DFT results

When a sheet of Co2AsTe2 (two layers, parallel, Te over Te) is calculated with OFR2, the density of states within about 0.2 eV of the Fermi energy is 0.517 states/eV per atom.
When a sheet of FeCl2 is calculated with DFT (r2SCAN), the density of states within about 0.2 eV of the Fermi energy is 0.725 states/eV per atom, the electron spin polarization in an energy window around EF is -100 % and the largest local magnetic moment (spin contribution) is 3.611 μ_B.